Calculated properties

r²SCAN+rVV10 predicts that MoO₂Cl₂ adsorbed on GaN(101̄0) with one OH on each top Ga and one H on each top N (molecular adsorbate, areal density 1.01 nm⁻²) has a deformation energy of the surface of 0.57 eV, a deformation energy of the adsorbate of 1.13 eV, an interaction energy of the deformed adsorbate and surface of -3.38 eV, a nonlocal dispersion term of the adsorption energy of -0.46 eV, a zero-point energy change on adsorption of 0.02 eV and a highest harmonic wavenumber of the adsorbate of 1020 cm-1.